Computed values

Task: estimate the HSE result for a S dopant on an O site neighboring a Cu dopant on a Zn site in zincite (ZnO) (charge 0, spin 1/2, about Cs symmetry, nucleus: O with 4 Zn at 1.97 to 1.98 Å, 5.4 Å from the atom with the most spin).
Answer: smallest-magnitude principal value of the ¹⁷O hyperfine tensor -2.88 MHz, oxygen-17 hyperfine interaction tensor eigenvalue with the middle absolute value -2.89 MHz, largest-magnitude principal value of the ¹⁷O hyperfine tensor -6.37 MHz and core-polarization contribution to the ¹⁷O isotropic hyperfine coupling constant 0.89 MHz

Task: estimate the r²SCAN on HSE06 geometries result for a Sb dopant on a Hf site in HfZrO<sub>4</sub> in Pc, #7 (polar orthorhombic phase, Hf and Zr in alternate (001) planes, charge 0, spin 1/2, about C1 symmetry, nucleus: O with 1 Sb at 2.04 Å, 1 Hf at 2.13 Å and 1 Zr at 2.17 Å, 2.04 Å from the atom with the most spin) (remark: this charge is never the stable one; in a test radical the isotropic part was over 25% off the all-electron value).
Answer: ¹⁷O isotropic hyperfine coupling constant -89.1 MHz and axial component of the ¹⁷O hyperfine tensor, (A∥ − A<sub>iso</sub>)/2 -21.0 MHz

Q: What does r²SCAN+rVV10 give for a freestanding corundum-type Al<sub>2</sub>O<sub>3</sub> (α phase, R-3c) nanosheet with (01-12) faces and a thickness of 8 cation layers (4.8 × 4.8 × 13.0 Å cell setting, each surface with 1 × (2 N in place of 3 O) per 24 Å² cell) (remark: not checked against measurements)?
A: The effective coordination number (ECoN) of cation layer 1, counted from the surface (average of the two surfaces) is 3.9, the effective coordination number (ECoN) of cation layer 2, counted from the surface (average of the two surfaces) is 4.5, the effective coordination number (ECoN) of cation layer 3, counted from the surface (average of the two surfaces) is 5.8 and the effective coordination number (ECoN) of cation layer 4, counted from the surface (average of the two surfaces) is 5.8.

Q: What does PBEsol ΔSCF on r²SCAN+rVV10 geometries give for a Cl atom (bonded to Ta) of intact adsorbed TaCl5 on hydroxyl-covered monoclinic ZrO<sub>2</sub>(-111) with a bridging OH density of 4.5 × 10¹⁴ cm⁻² (at a coverage of 0.75/nm²) (remark: its lab check passed, but had no case like this; a bond of the surface opens)?
A: The Cl 2p3/2 binding energy (referenced to the vacuum level of the adsorbate-free surface, calibrated to one measured line) is 202.94 eV.

Task: estimate the r²SCAN result for a Ga atom (bonded to 4 O; 3.25 Å from the defect) at an O vacancy holding one H (charge -1; as H on metal; the missing O was bonded to 3 Ga; nearest metals Ga at 1.9 Å, Ga at 2.1 Å, Ga at 2.2 Å, Ga at 3.2 Å and Ga at 3.3 Å) in amorphous In-Ga mixed oxide with a molar In-to-Ga ratio of 1:5 (remark: not checked against measurements; a learned potential made the glass; metals trap two of the electrons, and in HSE06 such forms are almost never as stable as charge +1; without the cell's charged background, about 0.2 eV higher per unit of positive charge; with the core hole its sign may differ).
Answer: Ga 1s XPS binding energy shift (initial-state approximation) referenced to the mean of all Ga sites in the defect-free film -0.12 eV and initial-state Ga 1s core-level shift (CLS) from the same atom's binding energy in the pristine structure 0.00 eV

Task: estimate the r²SCAN+rVV10 result for the band of the O-H stretch of hydrogen-bonded OH bonded to three Mg (3 modes per cell) at the reacting site after the step O-H* + HfCl4 → O-HfCl3* + HCl on (111) surface of MgO, hydroxylated with 13.1 bridging OH per nm² (simulation cell of 0.9 nm²) (remark: such values missed their lab check in r2SCAN+rVV10; the product may have lower forms).
Answer: harmonic wave number of the lowest-energy mode in the band 3711 cm⁻¹, harmonic wave number of the uppermost mode in the band 3723 cm⁻¹, harmonic IR band position for out-of-plane polarization 3722 cm⁻¹ and harmonic IR band position for light polarized parallel to the surface 3713 cm⁻¹

Q: What does rev-vdW-DF2 give for MeCp adsorbed on Ir(100)?
A: The shortest C–Ir bond length between adsorbate and surface is 2.15 Å and the longest C-C bond length in the adsorbate is 1.51 Å.

Task: estimate the PBEsol (partly with r²SCAN force constants) + T-matrix and Boltzmann transport result for Zn at an interstitial site in β-Si<sub>3</sub>N<sub>4</sub> (uncharged defects, concentration 1×10^20 cm^-3) (remark: the same calculation in r2SCAN missed its lab check; this method makes the pure crystal's conductivity far too high; rough, as an atom is too loosely held to be harmonic).
Answer: in-plane (⊥ c) lattice thermal conductivity at room temperature 66.8 W m⁻¹ K⁻¹ and lattice thermal conductivity along the c axis at room temperature 151 W m⁻¹ K⁻¹